amorphous HfO2 with 6.7 OH per nm², surface O atom (bonded to Hf, and to Si of the adsorbate; accepting an H bond from O; 1.1 Å below the adsorbate-free surface's top heavy atom) beside reacted SiMeCl3 (split into CH3Cl2Si (on O) and Cl (on Hf)), coverage 0.84 per nm²
functional: r²SCAN+rVV10
remark: one small patch, and a learned potential made the glass; other products may be lower
d(O–Hf): 2.09 Å
O–Si bond length to the adsorbate: 1.60 Å
accepted H-bond length (H···acceptor, O donor): 1.66 Å